First-principles data

When the band of the rock of CH3 bonded to C (mixed with the C-C stretch of CH3 bonded to C; 2 modes per cell) at the reacting site after the step O-H* + Ru(EtCp)(dmpd) → O-Ru(EtCp)* + Hdmpd (dmpd = 2,4-dimethylpentadienyl) on hydroxylated (101) face of α-cristobalite SiO2 with 4.9 OH nm⁻² present as single silanols (cell area 1.6 nm²) is calculated with rev-vdW-DF2 (remark: not checked against measurements; the product may have lower forms), the infrared intensity I_⊥ (per cell, field perpendicular to the surface plane) is 1.4 km/mol.